BaCu2 [P6/mmm, hexagonal]; r²SCAN; ρ: 5.958 g cm⁻³; average distance from each atom to its closest neighbor: 2.800 Å; cell length a: 4.359 Å; c-axis lattice parameter: 4.479 Å; average of the 3 shortest interatomic distances from the Cu site: 2.516 Å
Fe2GaGe [Fm-3m, cubic]; r²SCAN; ρ: 9.150 g cm⁻³; average distance from each atom to its closest neighbor: 2.465 Å; cell length a: 5.692 Å; average of the 8 shortest interatomic distances from the Fe site: 2.465 Å
Sb3O4I [P4/mmm, tetragonal]; r²SCAN; ρ: 6.493 g cm⁻³; average distance from each atom to its closest neighbor: 2.381 Å; cell length a: 3.853 Å; c-axis lattice parameter: 9.582 Å; mean first-shell distance ⟨R⟩ for the Sb site: 2.297 Å
CuWS4 [P2/c]; GGA-PBEsol; ρ: 6.214 g cm⁻³; average distance from each atom to its closest neighbor: 2.324 Å; cell length a: 5.019 Å; b-axis length: 6.810 Å; c-axis lattice parameter: 5.876 Å; β (conventional cell): 91.82 deg
In3AlSb4 [Amm2]; r²SCAN; ρ: 5.294 g cm⁻³; average distance from each atom to its closest neighbor: 2.757 Å; cell length a: 4.569 Å; b-axis length: 9.134 Å; c-axis lattice parameter: 12.91 Å; average of the 4 shortest interatomic distances from the Sb site: 2.797 Å
Cd2SeS [P-4m2, tetragonal], SL with (m, n) = (1, 1); r²SCAN; ρ: 5.151 g cm⁻³; average distance from each atom to its closest neighbor: 2.580 Å; cell length a: 4.247 Å; c-axis lattice parameter: 6.002 Å; average nearest-neighbor distance around S (CN = 4): 2.559 Å; average nearest-neighbor distance around Se (CN = 4): 2.642 Å
Mg2Ge4TeS2Se3 [Cm, monoclinic]; GGA-PBEsol; ρ: 4.985 g cm⁻³; average distance from each atom to its closest neighbor: 2.680 Å; cell length a: 20.33 Å; b-axis length: 3.928 Å; c-axis lattice parameter: 6.796 Å; β (conventional cell): 109.5 deg
CaSnCl4 [C2/m, monoclinic]; r²SCAN+rVV10; ρ: 2.912 g cm⁻³; average distance from each atom to its closest neighbor: 2.758 Å; cell length a: 13.47 Å; b-axis length: 4.129 Å; c-axis lattice parameter: 7.261 Å; β (conventional cell): 121.9 deg
Mg4AlGa3As4O4 [P1, triclinic]; r²SCAN; ρ: 4.307 g cm⁻³; average distance from each atom to its closest neighbor: 2.085 Å; cell length a: 6.002 Å; b-axis length: 6.248 Å; c-axis lattice parameter: 7.167 Å; ⟨dNN⟩ for Ga: 1.975 Å
Mg2PdIn [P4/mmm, tetragonal]; r²SCAN; ρ: 6.047 g cm⁻³; average distance from each atom to its closest neighbor: 2.912 Å; cell length a: 4.421 Å; c-axis lattice parameter: 3.792 Å; average of the 14 shortest interatomic distances from the Pd site: 3.099 Å
Mg2Si2P3Bi [C2, monoclinic]; r²SCAN; ρ: 3.629 g cm⁻³; average distance from each atom to its closest neighbor: 2.374 Å; cell length a: 11.97 Å; b-axis length: 5.852 Å; c-axis lattice parameter: 6.018 Å; β (conventional cell): 118.0 deg
Zr2PtS3Se3 [P3m1]; r²SCAN+D3(BJ); ρ: 5.783 g cm⁻³; average distance from each atom to its closest neighbor: 2.548 Å; cell length a: 3.688 Å; c-axis lattice parameter: 17.32 Å; average of the 6 shortest interatomic distances from the Zr site: 2.618 Å
Nb3MoV8 [P-4m2, tetragonal]; r²SCAN; ρ: 7.291 g cm⁻³; average distance from each atom to its closest neighbor: 2.635 Å; cell length a: 5.009 Å; c-axis lattice parameter: 7.101 Å; average nearest-neighbor distance around Nb (CN = 16): 2.975 Å; average nearest-neighbor distance around Mo (CN = 16): 2.963 Å
Hg2Mg3S4Se [R3m]; r²SCAN; ρ: 4.583 g cm⁻³; average distance from each atom to its closest neighbor: 2.501 Å; cell length a: 4.123 Å; c-axis lattice parameter: 50.31 Å; average of the 4 shortest interatomic distances from the Mg site: 2.488 Å
W2Nb [Cmmm, orthorhombic]; r²SCAN; ρ: 15.46 g cm⁻³; average distance from each atom to its closest neighbor: 2.760 Å; cell length a: 4.536 Å; b-axis length: 13.61 Å; c-axis lattice parameter: 3.204 Å; average of the 8 shortest interatomic distances from the Nb site: 2.784 Å
TiMoGe4 [C2/m, monoclinic]; r²SCAN; ρ: 7.769 g cm⁻³; average distance from each atom to its closest neighbor: 2.706 Å; cell length a: 8.993 Å; b-axis length: 3.309 Å; c-axis lattice parameter: 6.721 Å; β (conventional cell): 111.8 deg
Pt3Pd3Ag3AlIn2 [Cmm2, orthorhombic]; GGA-PBEsol; ρ: 12.93 g cm⁻³; average distance from each atom to its closest neighbor: 2.693 Å; cell length a: 4.199 Å; b-axis length: 12.57 Å; c-axis lattice parameter: 7.225 Å; average of the 12 shortest interatomic distances from the Al site: 2.773 Å
TaVCN [P-3m1, trigonal]; r²SCAN; ρ: 10.54 g cm⁻³; average distance from each atom to its closest neighbor: 2.143 Å; cell length a: 2.934 Å; c-axis lattice parameter: 10.90 Å; average of the 6 shortest interatomic distances from the V site: 2.124 Å
BAl6Sb3As4 [C2/m, monoclinic]; r²SCAN; ρ: 5.042 g cm⁻³; average distance from each atom to its closest neighbor: 2.590 Å; cell length a: 12.66 Å; b-axis length: 3.688 Å; c-axis lattice parameter: 11.84 Å; β (conventional cell): 93.91 deg
Ti6AlSn [P4/mmm, tetragonal]; r²SCAN; ρ: 5.227 g cm⁻³; average distance from each atom to its closest neighbor: 2.851 Å; cell length a: 4.037 Å; c-axis lattice parameter: 8.437 Å; average of the 12 shortest interatomic distances from the Ti site: 2.898 Å
Ba3P2 [P-3m1, trigonal]; r²SCAN; ρ: 4.385 g cm⁻³; average distance from each atom to its closest neighbor: 3.266 Å; cell length a: 5.458 Å; c-axis lattice parameter: 6.957 Å; average of the 8 shortest interatomic distances from the P site: 3.383 Å
Ta2WCN2 [Cm, monoclinic]; r²SCAN; ρ: 15.16 g cm⁻³; average distance from each atom to its closest neighbor: 2.197 Å; cell length a: 7.672 Å; b-axis length: 2.931 Å; c-axis lattice parameter: 5.839 Å; β (conventional cell): 102.2 deg
AuBr3 [R-3m]; r²SCAN; ρ: 5.942 g cm⁻³; average distance from each atom to its closest neighbor: 2.666 Å; cell length a: 4.131 Å; c-axis lattice parameter: 24.77 Å; average of the 6 shortest interatomic distances from the Au site: 2.826 Å
Pd2AgGa [I4/mmm, tetragonal]; r²SCAN; ρ: 10.69 g cm⁻³; average distance from each atom to its closest neighbor: 2.725 Å; cell length a: 4.131 Å; c-axis lattice parameter: 7.111 Å; average of the 12 shortest interatomic distances from the Pd site: 2.790 Å
La2ZnPdO6 [R-3, rhombohedral]; HSE; ρ: 7.365 g cm⁻³; average distance from each atom to its closest neighbor: 2.071 Å; cell length a: 5.661 Å; c-axis lattice parameter: 13.30 Å; average of the 6 shortest interatomic distances from the Pd site: 1.983 Å
Ga3AlSb2P2 [Cmm2, orthorhombic]; r²SCAN; ρ: 4.608 g cm⁻³; average distance from each atom to its closest neighbor: 2.468 Å; cell length a: 8.186 Å; b-axis length: 8.191 Å; c-axis lattice parameter: 5.821 Å; average of the 4 shortest interatomic distances from the Sb site: 2.604 Å
BaPt2Ni [R-3m]; r²SCAN; ρ: 10.55 g cm⁻³; average distance from each atom to its closest neighbor: 2.677 Å; cell length a: 4.411 Å; c-axis lattice parameter: 16.42 Å; average of the 6 shortest interatomic distances from the Pt site: 2.586 Å
Li2GeSSe2 [Imm2, orthorhombic]; r²SCAN; ρ: 3.438 g cm⁻³; average distance from each atom to its closest neighbor: 2.371 Å; cell length a: 3.803 Å; b-axis length: 11.99 Å; c-axis lattice parameter: 5.856 Å; average of the 4 shortest interatomic distances from the Li site: 2.499 Å
B2 MnPd [Pm-3m], +1.2% biaxial strain in the (001) plane; r²SCAN (remark: not the ground state); ρ: 8.966 g cm⁻³; average distance from each atom to its closest neighbor: 2.689 Å; d_min(Pd–first shell): 2.689 Å; largest Pd–ligand distance in the first coordination shell: 2.689 Å; εzz (z normal to the (001) plane): -3.058 %
MgTiZn [P4/nmm]; r²SCAN; ρ: 4.352 g cm⁻³; average distance from each atom to its closest neighbor: 2.746 Å; cell length a: 3.182 Å; c-axis lattice parameter: 10.37 Å; average of the 13 shortest interatomic distances from the Ti site: 2.919 Å
ScO2 [P-1, triclinic]; r²SCAN; ρ: 3.892 g cm⁻³; average distance from each atom to its closest neighbor: 1.906 Å; cell length a: 3.483 Å; b-axis length: 5.236 Å; c-axis lattice parameter: 6.076 Å; mean first-shell distance ⟨R⟩ for the Sc site: 2.168 Å
Al5As3Sb2 [R3m, rhombohedral]; r²SCAN; ρ: 3.939 g cm⁻³; average distance from each atom to its closest neighbor: 2.502 Å; cell length a: 4.155 Å; average of the 4 shortest interatomic distances from the Al site: 2.549 Å